Simulation summary

## Li6TaBiO8 (Fmm2)
DFT-PBEsol results
electron effective mass: 0.96 m0

## trigonal ordered In0.5Ga0.5Se (P3m1, no. 156), nanosheet, 1 layer thick
r2SCAN+D3(BJ) results
electron effective mass: 0.17 m0

## HfZrTi6Pd8In4Sb4 (C2)
HSE12 results
remark: doubtful
electron effective mass: 0.83 m0

## monoclinic AlGaMgSe2Te2 (C2, no. 5)
mTASK results
electron effective mass: 0.52 m0

## Cd3Zn2S3Te2 (Cm)
DFT-r2SCAN results
electron effective mass: 0.13 m0

## monoclinic CrGaSe3 (P2_1/m, no. 11), nanosheet, 2-layer
rVV10 results
electron effective mass: 0.36 m0

## monoclinic Lu4O2S2Te3 (C2, no. 5)
DFT-PBEsol results
remark: doubtful
electron effective mass: 0.19 m0

## monoclinic cadmium metaniobate (C2/m, no. 12)
DFT-PBEsol results
electron effective mass: 1.42 m0

## Y2CdZnAs2O2 (P-4m2)
r2SCAN+D3(BJ)-ATM results
electron effective mass: 1.32 m0

## monoclinic BrCl3Nb (C2/m, no. 12)
OFR2 results
electron effective mass: 2.73 m0

## CdHgZnS3 (P21)
BEEF-vdW results
electron effective mass: 0.11 m0

## rhombohedral Au3KNa2P2 (R-3m, no. 166)
OFR2 results
remark: doubtful
electron effective mass: 0.23 m0

## monoclinic AgGaHg2S3Se (Cm, no. 8)
DFT-HSE06 results
electron effective mass: 0.10 m0

## K2HfH4F2 (Amm2)
DFT-PBEsol results
remark: doubtful
electron effective mass: 1.87 m0

## Pt2S3Se (C2/m)
rev-vdW-DF2 results
remark: doubtful
electron effective mass: 0.60 m0

## trigonal Br6Li2U (P-31c, no. 163)
LDA+U results
remark: not the ground state; doubtful
electron effective mass: 8.73 m0

## CsKNa10As4 (C2/m)
DFT-r2SCAN results
remark: doubtful: the gap is so narrow that the bands may be inverted
electron effective mass: 0.09 m0

## BaTaNO2 (Imma)
DFT-r2SCAN results
electron effective mass: 0.35 m0

## rhombohedral BaO8PbSrV2 (R3m, no. 160)
DFT-r2SCAN results
electron effective mass: 1.16 m0

## monoclinic Hf2Se6Zr (C2/m, no. 12), nanosheet, 2-layer
rev-vdW-DF2 results
remark: doubtful
electron effective mass: 0.35 m0

## trigonal Ga2Mg2S2Se3 (P-3m1, no. 164), nanosheet, 2-layer
TM results
electron effective mass: 0.14 m0

## NaSO2Br (P21/m)
DFT-r2SCAN results
remark: doubtful: it relaxed to a cell whose proportions differ from the given one's by over 8%
electron effective mass: 1.00 m0

## orthorhombic H4I8La3Sc (Imm2, no. 44)
r2SCAN+D3(BJ) results
remark: doubtful
electron effective mass: 1.14 m0

## monoclinic Hg2In3P3S3Zn (Cm, no. 8)
DFT-PBEsol results
remark: doubtful: the gap is so narrow that the bands may be inverted
electron effective mass: 0.05 m0

## Li4Ta7Nb5O32 (P1)
DFT-PBEsol results
remark: doubtful
electron effective mass: 2.88 m0

## cubic Br6Fr2KY (Fm-3m, no. 225)
DFT-PBEsol results
electron effective mass: 0.33 m0

## trigonal AsClTe (P3m1, no. 156), nanosheet, 2-layer
HISS results
electron effective mass: 0.20 m0

## C3NH5Br (P-1), sheet, 1 layer
rVV10 results
remark: doubtful
electron effective mass: 2.21 m0

## rhombohedral ordered Cs1.5KLi0.5Bi (R-3m, no. 166)
DFT-PBEsol results
electron effective mass: 0.12 m0

## orthorhombic AuInSe3Sn (Cmcm, no. 63)
GAM results
electron effective mass: 0.31 m0

## rhombohedral Ca2HgI4 (R-3m, no. 166), nanosheet, 1 layer thick
DFT (LDA) results
electron effective mass: 0.54 m0

## monoclinic FFrO2Se (P2_1/m, no. 11)
r2SCAN+D3(BJ)-ATM results
remark: doubtful
electron effective mass: 1.38 m0